## Si5C3 in I-42m
PET-OMAD-S+D3(BJ) (machine-learned potential) results
Voigt–Reuss–Hill shear modulus: 120.9 GPa
modulus of elasticity (Hill average): 293.4 GPa
elastic stiffness constant C11: 286.1 GPa
elastic stiffness constant C12: 107.5 GPa
elastic stiffness constant C13: 116.6 GPa
elastic stiffness constant C33: 283.7 GPa